| Compound | Symmetry | System | Theory | Result |
|---|---|---|---|---|
| monoclinic SnHgCu₂SSe₃ | No. 8 | [001] axis strained uniaxially by -1.5% | DFT (PBEsol) | total energy per atom referenced to zero strain 1.044 meV per atom; axial stress under uniaxial loading (tensile positive) -0.906 GPa |
| rhombohedral Al₃In₄P₅As₂ | No. 160 | +3% axial strain along [112̄0] at fixed cross-section | DFT (PBEsol) | total energy per atom referenced to zero strain 7.913 meV per atom; axial stress under uniaxial loading (tensile positive) 3.487 GPa |
| triclinic Ti₃HfCN₂ | No. 1 | -2.4% axial strain along [100] at fixed cross-section | MACE-MPA-0 (machine-learned potential) | total energy per atom referenced to zero strain 7.438 meV per atom; axial stress under uniaxial loading (tensile positive) -8.708 GPa |
| cubic Pt₇Co | No. 225 | under biaxial strain of -2% in the (001) plane | SevenNet-0 (machine-learned potential) | total energy per atom referenced to zero strain 5.955 meV per atom; mean in-plane stress σ∥ (positive = tensile) -3.291 GPa |